Calculated properties

compound & symmetry & case & method & remark & result & experiment \\
\hline
BaAu₂SiSe₄ & C222₁, no. 20 & carriers: electrons & HSE06 hybrid DFT & - & min[E_CB2(k) − E_CB1(k)] for k near the CBM (HSE06, up to 5 eV) 0.91 eV & - \\
Li2Th2Zn15 & R-3m & - & r2SCAN meta-GGA & - & formation energy -0.28 eV/atom & - \\
CdGaSbS & R3m, no. 160 & - & r²SCAN+rVV10 & - & total magnetic moment per atom 0.00 μB per atom & - \\
B3 BeTe (110) & - & - & r2SCAN meta-GGA & - & surface energy 0.45 J m⁻² & - \\
defect chalcopyrite HgGa₂Se₄ & - & - & r2SCAN meta-GGA & - & theoretical density 5.95 g/cm³; E_compound − E_competing phases -31 meV/atom; cohesion energy 2.93 eV/atom & density 6.18 g/cm³ (defect chalcopyrite) \\
Ga₂GeSe & I4̄2d, no. 122 & - & r²SCANh, of the electrons alone, at long wavelengths & - & optical birefringence 0.079; refr. index 3.350 & - \\
Lu₂Mo₄O₁₅ & P2₁/c, no. 14 & - & r2SCAN meta-GGA & - & formation energy -2.58 eV/atom & - \\
CoPt₃O₆ & Cmmm, no. 65 & temperature: 300, mass of: Co, mass: 100.0 & Boltzmann equation in PET-OMat, on a structure that the potential relaxed and DFT didn't, with Co's mass set to 100 & - & average fractional linewidth Γ/ω at T = 300 K from the ML-potential phonon BTE with a fictitious mass for one atomic species 0.64 %; proportion of lattice thermal conductivity due to intermode tunnelling at 300 K (Boltzmann transport, ML interatomic potential, modified mass for one element) 0.57 %; relative contribution of four-phonon processes to the scattering of heat-carrying modes at 300 K, from the Boltzmann transport equation with a machine-learned potential and one element's atomic mass modified 6.1 %; phonon mean free path at 50% cumulative lattice thermal conductivity at 300 K (BTE, machine-learning potential, one element's mass changed) 123.3 nm & - \\
Ba₄AlSi₃ & Amm2, no. 38 & - & r2SCAN meta-GGA & - & rigidity modulus 20 GPa; E 48 GPa & - \\
La₅Ni₂Al₃ (110) & Cmcm, no. 63 & ISPIN = 1 & r2SCAN meta-GGA & - & E_vac − EF 2.53 eV & - \\
Cs₂SiS₃ (110) & C2/m, no. 12 & - & r²SCAN+rVV10 & perhaps lowered by a distortion & surface energy 0.26 J m⁻² & - \\
SnTe3 & P21/m & (102) surface & r²SCAN+rVV10 & - & surface energy 0.29 J m⁻² & - \\
Ag₂CdGeS₄ & I4̄, no. 82 & bands: hse06, direction: fastest, kelvin: 300, field: 100, length: 50, height: 0.67 & ensemble Monte Carlo (on r²SCAN's valleys corrected by HSE06, with an input set by hand) & with an input chosen by hand & electron ⟨v⟩ over the first 50 nm travelled at F = 100 kV/cm 2.47 10⁷ cm/s; electron mobility parallel to the electric field (Monte Carlo) 580 cm² V⁻¹ s⁻¹ & - \\
Nd₂Pd₂Ag & P4/mbm, no. 127 & - & r2SCAN meta-GGA & - & ratio of the second-largest to the largest principal plasma energy 0.92; flat-surface solar absorptance 42 %; visible light transmittance of a film 10 nm thick 33 %; localised surface plasmon Q factor (−ε1/ε2) for 633 nm light 0.10; reflectivity at 633 nm 51 %; ΔR between polarizations at 633 nm 3 points & - \\
BaRhIn2 & Cmcm & - & r2SCAN meta-GGA & - & total magnetic moment per atom 0.00 μB per atom & - \\
Ba₂SnTe₃ & C2/m, no. 12 & - & r²SCAN+rVV10 & - & rigidity modulus 19 GPa; E 48 GPa & - \\